First-principles data

AlN, S-vacancy pair (SN–VAl), overall spin moment 3 μB when the defect charge is +1, 2 μB when it is 0 by HSE06 hybrid DFT (remark: the spin is unsure) => transition level above valence band (+1/0) 1.58 eV, transition level below conduction band (+1/0) 4.01 eV